First-principles data

- C16 Zr₂Ni, uniaxial [100] strain of -4.5%, laterally clamped: LDA density of states within about 0.2 eV of the Fermi energy 1.011 states/eV per atom
- Cu₂MnGaSe₄ (I4̄): PW91 density of states within about 0.2 eV of the Fermi energy 0.343 states/eV per atom, spin polarisation near the Fermi level 99.51 %, maximum site-projected spin moment 3.836 μB
- Mn₃Nb₄O₁₃ (Cm): r²SCAN magnetic moment per atom 0.25 μ_B/atom
- GeI₂, sheet, keeping the SnI₂ lattice: PBE (remark: without LO-TO splitting) ω_max(Γ) 150 cm-1
- Ge₂Si₅ (Cm), at 3 GPa: PBEsol theoretical minimum direct band gap 0.541 eV
- ordered CdS₀.₅Se₀.₅ (P3m1): r²SCAN average volume per atom 27.0 Å^3/atom
- SmS (Fm-3m): HSE03 maximum site-projected spin moment 5.623 μB
- Mg₂ZrTiO₆ (P4/mmm): SevenNet-l3i5 (machine-learned potential) Hill shear modulus 67.92 GPa, polycrystalline Young's modulus (Hill) 179.8 GPa, elastic stiffness c11 260.7 GPa, elastic stiffness c12 162.1 GPa, elastic stiffness c13 90.34 GPa, elastic stiffness c33 318.0 GPa